Computed values

Crystal; Symmetry; System; Theory; Remark; Result
gas-phase dissociation SnCl2(NHMe2) → SnCl2 + HNMe2; -; -; PBE0-D3(BJ)//ωB97X-D3(BJ); not checked against measurements; 0 K bond dissociation energy 1.16 eV
am-Ga2O3; -; "Ga atom (bonded to 4 O; to 5 O without the defect; 3.27 Å from the defect) at an O vacancy (charge +2; the missing O was bonded to 2 Ga; nearest metals Ga at 2.4 Å, Ga at 2.7 Å, Ga at 3.0 Å, Ga at 3.3 Å and Ga at 3.5 Å)"; r2SCAN; "not checked against measurements; a learned potential made the glass; without the cell's charged background, about 0.2 eV higher per unit of positive charge; with the core hole its sign may differ"; "Ga 1s binding energy shift in the initial-state approximation, relative to the Ga mean in the pristine film 0.29 eV; defect-induced initial-state shift in the Ga 1s binding energy of the same atom 0.22 eV"
bare ruthenium(0001); -; "dichlorobis(cyclopentadienyl)hafnium adsorbed on a full inhibitor layer of butanethiol (bound by BuSH → C4H9S* + ½ H2; 5.7 per nm²), less one molecule per cell,, 1.57 nm² surface unit cell, gas-phase pressure of 10 Pa"; transition-state theory on rev-vdW-DF2//r²SCAN+rVV10; "not checked against measurements; with estimated vibrations"; log10 of the fractional coverage of physisorbed or chemisorbed intact molecules in equilibrium with the gas at 250 °C, not counting reactions -9.4
atomic O adsorbed on amorphous SiO2 with 4.1 OH per nm²; -; coverage 0.69 per nm²; RPA@PBEsol//r²SCAN+rVV10; "not checked against measurements; distant slab atoms move, so it may depend on the cell's size; one small patch, and a learned potential made the glass; the surface is metastable, as it has a lower form; a bond of the surface opens"; E_ads (negative for stable adsorption) -1.50 eV
Ta_Zr in free-standing monolayer 1T-ZrS2; -; -; r²SCAN+rVV10+SOC; such values missed their lab check; "transition level ε(+/0) measured from the VBM 1.16 eV; transition level ε(+/0) measured down from the CBM 0.33 eV; charge-state transition energy E(+1/0) on the absolute vacuum scale -5.60 eV; transition level ε(0/−) measured from the VBM 1.59 eV; transition level ε(0/−) measured down from the CBM -0.10 eV; charge-state transition energy E(0/-1) on the absolute vacuum scale -5.16 eV"
heavily doped Ge (Fd-3m) with Ga substituting for 0.463% of the host atoms (2.0×10²⁰ cm⁻³); -; neutral dopants on a regular lattice, r2SCAN cell of the dopant-free crystal, SOC off, L valley used for the CBM; TASK on r²SCAN geometries; not checked against measurements; "VBM position above E_F 0.167 eV; depth of the Fermi level below the CBM 0.941 eV"
free-standing (001) slab of polar orthorhombic (Pca21) ZrO2 with 12 cation layers; -; polar axis: c, adsorbates: none, face labels: as-cut polarization; one-shot HSE06 on r²SCAN+rVV10 orbitals and geometries; not checked against measurements; total energy of the corresponding bulk phase relative to the bulk m-phase (P21/c) 62.4 meV per cation
the gas-phase dissociative electron attachment e⁻ + AlCl2(NH3) → AlCl(NH3) + Cl⁻; -; -; B2GP-PLYP-D3(BJ)//ωB97X-D3(BJ); not checked against measurements; thermochemical onset at 0 K 0.20 eV
the reaction Ti(NH)Cl* → TiNCl* + H* on N/Ti-terminated TiN(100); -; -; r²SCAN+rVV10//rev-vdW-DF2; "the same calculation in rev-vdW-DF2 missed its lab check; the barrier may be too low, as DFT didn't follow the whole path"; activation energy from the adsorbed reactant 0.95 eV
gaseous Mo(NtBu)(NMe2)2; -; name: (tert-butylimido)bis(dimethylamido)molybdenum; r²SCAN-D4//ωB97X-D3(BJ); "not checked against measurements; a ground state's spin is unsure"; "ionisation energy (vertical) 5.26 eV; adiabatic IE 5.29 eV; EA_adiab 0.61 eV"
Zn-doped tetragonal (P42/nmc) ZrO2 with Zn on 3.12% of cation sites and compensating vacancies on 1.56% of O sites; -; epitaxially strained to the (001) plane of the polar phase at -2% biaxial strain, in its own lowest-energy orientation, single Zr31ZnO63 SQS; LDA; the same calculation in r2SCAN+rVV10 missed its lab check; "mean static relative permittivity at constant strain 37.5; through-thickness static dielectric constant κ at constant strain, for a film with its fourfold axis along the normal 20.7; smallest principal component of the clamped static dielectric tensor 20.7; median principal value of the static relative permittivity tensor, constant strain 42.2; highest principal component of the static clamped-strain permittivity 49.6"
the aqueous cleavage of the Si-O bond of Si(CH2CH2CF3)(OH)2-OSiH3 (a cluster model of a low-k film or a silane's monolayer) by F⁻; -; 3 further explicit waters, etchant at 1 mol/L, associative path; ωB97M-V/SMD//B3LYP-D4; this method missed its lab check; "gas-phase electronic component of the free-energy barrier at 25 °C -123.2 kJ mol⁻¹; continuum solvation correction ΔΔG_solv to the free-energy barrier at 25 °C 101.2 kJ mol⁻¹; contribution of the zero-point energy change to the free energy of activation at 25 °C 18.1 kJ mol⁻¹; thermal enthalpy contribution to ΔG‡ at 25 °C -7.1 kJ mol⁻¹; activation entropy term −TΔS‡ at 25 °C 75.1 kJ mol⁻¹"
gas-phase ion-pair formation e⁻ + InCl2(SMe) → InCl(SMe)⁺ + Cl⁻ + e⁻; -; -; B2GP-PLYP-D3(BJ)//ωB97X-D3(BJ); not checked against measurements; thermochemical onset at 0 K 7.57 eV
amorphous Ta2O5 with 4.7 OH/nm²; -; tetrakis(dimethylamido)molybdenum adsorbed, supercell area of 1.27 nm²; transition-state theory on optB88-vdW//r²SCAN+rVV10; "not checked against measurements; one patch of a glass that a learned potential made; the slab has a lower form"; "Arrhenius E_des for intact molecular desorption at 250 °C 1.56 eV; log10 of the molecular desorption rate constant in s⁻¹ at 150 °C 6.0; log10 of the molecular desorption rate constant in s⁻¹ at 250 °C 9.5; log10 of the molecular desorption rate constant in s⁻¹ at 350 °C 11.9"
free-standing (111) slab of polar orthorhombic (Pca21) HfO2 with 3 cation layers; -; c as polar axis, F⁻ bound to the positive polar surface and F on O sites of the negative one, areal density 1 per 45 Å² each; r²SCAN+rVV10; "the same calculation in HSE06 missed its lab check; the k-mesh can miss a band edge"; "IP (bulk VBM, P⁺ surface) 7.92 eV; bulk-referenced IP on the negative side of the polarization 7.37 eV"
4H-silicon carbide; P63mc, no. 186; vacant Si site complexed with N at the C position, 4H polytype, charge -2, spin 1/2, on the hexagonal site of C and the quasi-cubic site of Si, about C1 symmetry, nucleus: Si with 4 C at 1.84 to 1.90 Å, 1.84 Å from the atom with the most spin; PBEsol on HSE06 geometries; -; spin density integrated over the atom's Voronoi cell 0.018 electrons
amorphous InGaZnO4 with 6.9 OH groups/nm²; -; Ga atom (bonded to 3 C, and to O of the surface) of intact adsorbed GaMe3, adsorbed at an areal density of 0.86/nm²; r²SCAN ΔSCF on r²SCAN+rVV10 geometries; "its lab check passed, but had no case like this; one small patch, and a learned potential made the glass; the surface is metastable, as it has a lower form; its calibration, in a metal, may not carry over; at best metastable, as a reacted form is lower"; gallium 2p3/2 ionisation energy referred to the adsorbate-free surface's vacuum level after calibration against a single measured line 1121.06 eV
an O vacancy in a stack of amorphous HfO2 between Ti3AlC(001) electrodes; -; 2.1 Å from the electrode's outer plane at interface 2, at a site bonded to 2 Hf + 1 Ti, 7.2×10¹³ per cm²; PBEsol; "one site in one model; not checked against measurements"; "formation energy with the electron reservoir at the electrode Fermi level and O2 molecules as the atomic reservoir 5.61 eV; scavenging energy for moving this site's O to an interstitial site inside the electrode (negative = favourable) 1.27 eV; oxygen scavenging energy of this site, with the O filling an existing C vacancy of the electrode (negative = favorable) -0.34 eV; relocation energy of oxygen from this site to the nearest interface (negative if favorable) 0.45 eV"
tin–barium neutral-atom pair in isolation; -; lowest potential curve found, separated-atom asymptote set to zero; scalar-relativistic Hartree-Fock; not checked against measurements; "interaction energy at a separation of 1.4 Å 72.46 eV; interaction energy at a separation of 1.5 Å 51.67 eV; interaction energy at a separation of 1.6 Å 36.90 eV; interaction energy at a separation of 1.8 Å 18.83 eV; interaction energy at a separation of 2 Å 9.665 eV; interaction energy at a separation of 2.2 Å 5.053 eV"
c-boron nitride; -; W at the B position, defect charge +1, spin magnetic moment 2 μ_B; r2SCAN; -; W self-force constant (same in all directions) 44.1 eV/Å²
amorphous 2:2:1 indium-gallium-zinc oxide; -; Ga atom (bonded to 4 O at 1.83 to 1.91 Å), pristine structure from quench run 3; HSE06 on r²SCAN geometries; "such values missed their lab check; a learned potential made the glass"; ⁷¹Ga quadrupole coupling C_Q (eQV_zz/h) -15.3 MHz
polar orthorhombic (Pca21) Hf0.5Zr0.5O2 with Ca on 6.25% of the cation sites and Nb on 12.5% of the cation sites; -; stress-free, one quasi-random Hf13Zr13Nb4Ca2O64 cell; HSE06; not checked against measurements; "lattice parameter a 5.266 Å; unit-cell dimension along the b axis 5.039 Å; c-axis lattice constant 5.080 Å"
am-In2O3; -; "In atom (neighbours O at 2.12, 2.13, 2.17, 2.19, 2.20 and 2.36 Å; nearest metal In at 3.22 Å; 3.09 Å from the defect) at interstitial H (charge +1; as a hydroxyl; nearest metals In at 2.5 Å, In at 2.6 Å, In at 2.9 Å, In at 3.1 Å and In at 3.3 Å)"; r²SCAN ΔSCF; "not checked against measurements; a learned potential made the glass; the structure isn't a minimum in HSE06; without the cell's charged background, about 0.2 eV higher per unit of positive charge"; indium 3d core-level binding energy minus its mean value in the film without defects 0.37 eV
zinc blende GeSi; -; Ru at the Si position, under the most favourable growth conditions for the dopant, Δμ_Ru = -1.7 eV and Δμ_Si = 0 eV relative to the elemental phases; r²SCAN with HSE06 band edges; not checked against measurements; "formation energy in the 0 charge state with the Fermi level at the valence band maximum 3.05 eV; formation energy in the -1 charge state with the Fermi level at the valence band maximum 4.08 eV; energy of defect formation with the Fermi level at the gap centre 3.05 eV"